* C3Sn3Si2 in Cm: GGA-PBEsol directionally averaged hole effective mass (harmonic mean) 0.276 mₑ
* BiAlSr2O6 in I4/m: GGA-PBEsol (remark: doubtful) directionally averaged hole effective mass (harmonic mean) 1.664 mₑ
* Al2TeSe4 in I4/m: r2SCAN+D4 directionally averaged hole effective mass (harmonic mean) 0.979 mₑ
* ZnTe in R-3m, sheet, 1 layer: LDA directionally averaged hole effective mass (harmonic mean) 0.224 mₑ
* Ga4Se3S in C2/m, sheet, 2 layers: rVV10 directionally averaged hole effective mass (harmonic mean) 1.920 mₑ
* In3Hg2Li3S8 in P-4: GGA-PBEsol directionally averaged hole effective mass (harmonic mean) 0.498 mₑ, G_Hill 15.71 GPa, Young's modulus (Voigt–Reuss–Hill average) 42.06 GPa, elastic stiffness c11 53.84 GPa, elastic stiffness c12 35.98 GPa, elastic stiffness c13 38.88 GPa
* SnGeC5Si in I-4: r²SCAN directionally averaged hole effective mass (harmonic mean) 0.366 mₑ, median energy of optical transitions 6.735 eV, mixing energy relative to SnGe6Si and SnC6Si in the I-4 structure 32.29 meV atom⁻¹
* Sr4Li3AgTe4F4 in I-42m: r²SCAN (remark: doubtful) directionally averaged hole effective mass (harmonic mean) 0.614 mₑ
* FeMgRbCsH6 in P3m1: GGA-PBEsol (remark: doubtful) directionally averaged hole effective mass (harmonic mean) 8.403 mₑ
* InGeTe3 in P-31m, nanosheet, 2-layer-thick film: r²SCAN (remark: doubtful) directionally averaged hole effective mass (harmonic mean) 0.259 mₑ
* InSbGeTe4 in R3m: r2SCAN+rVV10 (remark: doubtful: the gap is so narrow that the bands may be inverted) directionally averaged hole effective mass (harmonic mean) 0.272 mₑ
* LuFrSe2 in R-3m: GGA-PBEsol directionally averaged hole effective mass (harmonic mean) 0.370 mₑ, G_Hill 24.63 GPa, Young's modulus (Voigt–Reuss–Hill average) 61.33 GPa, elastic stiffness c11 71.52 GPa, elastic stiffness c12 19.31 GPa
* Zn2OS in I-42d: r²SCAN directionally averaged hole effective mass (harmonic mean) 0.551 mₑ
* NiO2 in P63mc, sheet, 4 layers: r2SCAN+rVV10 directionally averaged hole effective mass (harmonic mean) 2.784 mₑ
* CoTeMoO6 in P2_12_12: rVV10 (remark: not the ground state; doubtful) directionally averaged hole effective mass (harmonic mean) 7.839 mₑ
* Mg2SeTe in P4/mmm: r²SCAN directionally averaged hole effective mass (harmonic mean) 0.383 mₑ
* Ag2MgI4 in I-42m: r²SCAN directionally averaged hole effective mass (harmonic mean) 0.715 mₑ, G_Hill 5.15 GPa, Young's modulus (Voigt–Reuss–Hill average) 13.75 GPa, elastic stiffness c11 17.79 GPa, elastic stiffness c12 10.32 GPa, elastic stiffness c13 12.63 GPa
* Mo2WS6 in Cm: rVV10 directionally averaged hole effective mass (harmonic mean) 0.831 mₑ
* SnZrS4 in C2/c, nanosheet, layer count 1: TM directionally averaged hole effective mass (harmonic mean) 0.502 mₑ
* GaAl3As3Sb in Cm: r²SCAN directionally averaged hole effective mass (harmonic mean) 0.244 mₑ, mixing energy relative to Ga4As3Sb and Al4As3Sb in the Pm structure 1.500 meV atom⁻¹
* Sn6B3O9Br2Cl in R3: GGA-PBEsol directionally averaged hole effective mass (harmonic mean) 0.990 mₑ, mixing energy relative to Sn2BO3Br and Sn2BO3Cl in the P321 structure 1.560 meV atom⁻¹
* CsK2HSe2O8 in Cm: AM05 (remark: doubtful) directionally averaged hole effective mass (harmonic mean) 5.299 mₑ
* K2Cd2F2Br3Cl in Pm: PBEsol+D3 (remark: doubtful) directionally averaged hole effective mass (harmonic mean) 1.112 mₑ
* BiSbTe3 in Pmn2_1: LDA directionally averaged hole effective mass (harmonic mean) 0.503 mₑ; vs experiment: BiSbTe3 (R-3m): hole mass = 0.14 m_e (single crystal, cyclotron mass, p-type metallic sample, Shubnikov-de Haas oscillations)
* Tl2HfSe3 in P21/m, sheet, 2 layers: rVV10 directionally averaged hole effective mass (harmonic mean) 0.492 mₑ
* In2AlSe3 in P1: TM directionally averaged hole effective mass (harmonic mean) 0.362 mₑ
* B3N2P in I-4m2: r²SCAN (remark: doubtful) directionally averaged hole effective mass (harmonic mean) 0.280 mₑ
* Zr2HfSe3S3 in Cm: r2SCAN+D3(BJ) directionally averaged hole effective mass (harmonic mean) 0.310 mₑ
* ZnMgSe2 in Pmn2_1: vdW-DF-cx directionally averaged hole effective mass (harmonic mean) 0.369 mₑ
* Cs3GaF6 in R-3: r²SCAN (remark: doubtful) directionally averaged hole effective mass (harmonic mean) 5.676 mₑ
* HgCdZn2TeSe3 in Cm: GGA-PBEsol (remark: doubtful: the gap is so narrow that the bands may be inverted) directionally averaged hole effective mass (harmonic mean) 0.083 mₑ
* Ba5SSe4 in Immm: PBEsol+D3(BJ) directionally averaged hole effective mass (harmonic mean) 0.422 mₑ